Computed values

hybrid DFT (HSE06) predicts that BeGeN2 (Pmc21) has an E_form of -0.69 eV atom⁻¹.

DFT (r2SCAN) gives Zr6ReOs2 (I4/mcm) an E_form of -0.30 eV atom⁻¹.

DFT (r2SCAN) predicts that SrAgCuSiTe4 (P31) has an E_form of -0.56 eV atom⁻¹.

DFT (r2SCAN) gives CoCu2Al7 (I4/mmm) an E_form of -0.20 eV atom⁻¹.

DFT (r2SCAN) predicts that MoRe3Os4 (Pmm2) has an E_form of -0.06 eV atom⁻¹.

DFT (r2SCAN) predicts that BaSbTe3 (P212121) has an E_form of -0.93 eV atom⁻¹.

r²SCAN+U predicts that Ca5Zn4V6O24 (I4122) has an E_form of -2.64 eV atom⁻¹.

r²SCANh predicts that Tl2Ag2HgZn3As4Se12 (C2) has an E_form of -0.42 eV atom⁻¹.